DFT results

Within PBEsol ΔSCF on r2SCAN geometries, a Hf atom (bonded to 5 O at 2.01 to 2.20 Å; 2.7 Å into the monoclinic HfO2(010) from the electrode's outer plane) in a stack of monoclinic HfO2(010) between W(110) electrodes (remark: atoms' shifts narrowly missed their lab check; one small model of the interface; a final state screened by an electron from the metal, up to 1 eV under the poorly screened one; the oxide's binding energies are probably too high) is found to have a Hf 4f binding-energy shift from gaseous HfF₄ (Fermi-level reference for the solid, vacuum-level reference for the gas) of -8.99 eV.
A Hf atom (bonded to 6 O at 1.96 to 2.20 Å and 1 N at 2.57 Å; 2.1 Å from the defect's centre; 2.5 Å into the amorphous HfO2 from the electrode's outer plane) at an O vacancy (2.1 Å into the amorphous HfO2 from the electrode's outer plane) in a stack of amorphous HfO₂ film with TiN(001) top and bottom electrodes and 5.2 × 10¹⁴ cm⁻² of extra oxygen was studied in r2SCAN ΔSCF (remark: atoms' shifts narrowly missed their lab check; one small model of the interface; the stack has a lower, rebuilt form; includes a wider rearrangement of the stack; atoms move off their sites; the oxide's binding energies are probably too high), where its Hf 4f binding-energy shift from gaseous HfF₄ (Fermi-level reference for the solid, vacuum-level reference for the gas) equals -8.90 eV.
A Hf atom (bonded to 5 O at 1.99 to 2.63 Å and 2 Ti at 2.94 to 3.65 Å; 2.8 Å into the orthorhombic Hf0.5Zr0.5O2 from the electrode's outer plane that the polarization points away from) in a stack of TiN(111)/orthorhombic Hf₀.₅Zr₀.₅O₂/TiN(111) stack was studied in PBEsol ΔSCF on r2SCAN geometries (remark: atoms' shifts narrowly missed their lab check; one small model of the interface; the stack's own moments are left out; a final state screened by an electron from the metal, up to 1 eV under the poorly screened one; the oxide's binding energies are probably too high), where its Hf 4f binding-energy shift from gaseous HfF₄ (Fermi-level reference for the solid, vacuum-level reference for the gas) equals -8.78 eV.
Within PBEsol ΔSCF on r2SCAN geometries, a Hf atom (bonded to 7 O at 2.01 to 2.30 Å; 5.2 Å into the amorphous HfO2 from the electrode's outer plane) in a stack of amorphous HfO₂ sandwiched between two Ru(0001) electrodes (remark: atoms' shifts narrowly missed their lab check; one small model of the interface; the stack has a lower, rebuilt form; the oxide's binding energies are probably too high) is found to have a Hf 4f binding-energy shift from gaseous HfF₄ (Fermi-level reference for the solid, vacuum-level reference for the gas) of -9.22 eV.
Within PBEsol ΔSCF on HSE06 geometries, the mean line of the regular Hf atoms inside the orthorhombic Hf0.5Zr0.5O2 in a stack of (100)-oriented orthorhombic Hf₀.₅Zr₀.₅O₂ on amorphous SiO₂ (remark: one small model of the interface; the alloy is an ordered stand-in) is found to have a difference of the Hf 4f binding energy from that of gaseous HfF4 (the solid's counted from the valence band maximum of orthorhombic Hf0.5Zr0.5O2, and the gas's from the vacuum level) of -10.62 eV.
Within r2SCAN ΔSCF, a Hf atom (bonded to 6 O at 2.01 to 2.49 Å and 1 Al at 3.08 Å; 2.8 Å into the monoclinic HfO2(001) from the electrode's outer plane) in a stack of Ti₃AlC(001)/m-HfO₂(001)/Ti₃AlC(001) stack (remark: atoms' shifts narrowly missed their lab check; one small model of the interface; the stack's own moments are left out; a final state screened by an electron from the metal, up to 1 eV under the poorly screened one; the oxide's binding energies are probably too high) is found to have a Hf 4f binding-energy shift from gaseous HfF₄ (Fermi-level reference for the solid, vacuum-level reference for the gas) of -8.53 eV.
A Hf atom (bonded to 5 O at 2.02 to 2.19 Å and 2 Pt at 2.63 to 3.39 Å; 2.3 Å into the amorphous HfO2 from the electrode's outer plane) in a stack of amorphous HfO₂ sandwiched between two Pt(111) electrodes was studied in PBEsol ΔSCF on r2SCAN geometries (remark: atoms' shifts narrowly missed their lab check; one small model of the interface; the stack has a lower, rebuilt form; the oxide's binding energies are probably too high), where its Hf 4f binding-energy shift from gaseous HfF₄ (Fermi-level reference for the solid, vacuum-level reference for the gas) equals -9.71 eV.
A Hf atom (bonded to 5 O at 2.05 to 2.30 Å and 2 Mo at 3.13 to 3.42 Å; 2.8 Å into the monoclinic HfO2(010) from the electrode's outer plane) in a stack of monoclinic HfO2(010) between Mo(110) electrodes was studied in PBEsol ΔSCF on r2SCAN geometries (remark: atoms' shifts narrowly missed their lab check; one small model of the interface; a final state screened by an electron from the metal, up to 1 eV under the poorly screened one; the oxide's binding energies are probably too high), where its Hf 4f binding-energy shift from gaseous HfF₄ (Fermi-level reference for the solid, vacuum-level reference for the gas) equals -9.00 eV.
Within r2SCAN ΔSCF on HSE06 geometries, the mean line of the regular Hf atoms inside the amorphous HfSiO4 in a stack of HfSiO₄/Si(001) (remark: one small model of the interface) is found to have a difference of the Hf 4f binding energy from that of gaseous HfF4 (the solid's counted from the valence band maximum of Si, and the gas's from the vacuum level) of -7.96 eV.